the reaction MoI$_{4}$* + H* → MoI$_{3}$* + HI* on Si-terminated tetragonal MoSi$_{2}$(112) was studied in optB88-vdW//rev-vdW-DF2 (remark: the same calculation in rev-vdW-DF2 missed its lab check; close to its periodic image, so may depend on the cell's size; further bonds break past the saddle), where its activation barrier with respect to the separately adsorbed reactants equals 1.71 eV. Within DD-PBE0 on HSE06 geometries, interstitial C in monoclinic ZrO2 in P21/c (charge -1, spin 1/2, about C1 symmetry, nucleus: O with 1 C at 1.40 Å and 3 Zr at 2.12 to 2.34 Å, 1.4 Å from the atom with the most spin) (remark: this charge is never the stable one) is found to have an isotropic hyperfine parameter a for ¹⁷O of -14.1 MHz, a ¹⁷O anisotropic HFCC A$_{aniso}$ (A∥ = A$_{iso}$ + 2A_aniso) of -24.4 MHz, a ¹⁷O C$_{Q}$ of -4.49 MHz and a N↑ − N↓ in the atom's Voronoi cell of 0.140 electrons.